First-principles data

When HfZrRu₂Te₂ (space group P-4m2, #115) is calculated with DFT (r2SCAN), the V/N is 21 A^3/atom.

We ran r2SCAN+rVV10 on YCu (space group Pm-3m) and found that its ρ is 6.18 g/cm^3, its ΔE vs. competing phases is 17 meV per atom, its atomisation energy per atom is 4.45 eV atom⁻¹ and its Fermi-level density of states is 0.53 per eV per atom.

When the (110) facet of Gd₂Mn₂Ni₅Cu₃ (space group Cmc2₁, #36) is calculated with DFT (r2SCAN), the electron work function is 3.6 eV.

When SiB₈O₈F₁₂ (space group P1, #1) is calculated with hybrid DFT (HSE06), the theoretical E_g^dir is 10.46 eV.

When Ga₃Ge₂As₂ (space group Cm, #8) is calculated with DFT (PBEsol), the heat of formation is -0.1 eV atom⁻¹.

When Zn(IO3)2 (space group P21/c) is calculated with r2SCAN+rVV10, the heat of formation is -0.7 eV atom⁻¹.

When Mn₆Sb₂S₉ (space group P-31m, #162) is calculated with r2SCAN+rVV10, the G is 39 GPa and the Young's modulus is 99 GPa.

When baddeleyite-type niobium oxynitride (space group P2₁/c, #14) (temperature: 300) is calculated with DFT (r2SCAN), the largest principal value of the r2SCAN BTE lattice thermal conductivity tensor at room temperature is 19.97 W/(m K), the lattice contribution to the thermal conductivity at room temperature (directional average, single isotope per element, r2SCAN + BTE) is 19.27 W/(m K), the four-phonon contribution to the total scattering rate of heat-carrying phonons at room temperature (BTE, r2SCAN) is 2.6 %, the Λ_50 at room temperature (phonon BTE, r2SCAN) is 51.0 nm, the κ_L along a at room temperature (BTE, r2SCAN) is 18.28 W/(m K) and the lattice thermal conductivity along the b axis at room temperature (BTE, r2SCAN) is 19.97 W/(m K).

When V₄CAs₃ (space group P6₃/mmc, #194) is calculated with DFT (r2SCAN), the magnetic moment per atom is 0.0 μB/atom.

When Li5Pd4Pt (space group P-6m2) is calculated with DFT (r2SCAN), the magnetic moment per atom is 0.0 μB/atom.

We ran r2SCAN+rVV10 on InGa2Se4 (space group Cc) and found that its largest principal value of the r2SCAN BTE lattice thermal conductivity tensor at room temperature is 0.58 W/(m K).

We ran hybrid DFT (HSE06) on BaAl₄GeTe₈ (space group C2, #5) and found that its theoretical E_g^dir is 2.33 eV and its theoretical band-gap energy (incl. SOC) is 1.91 eV.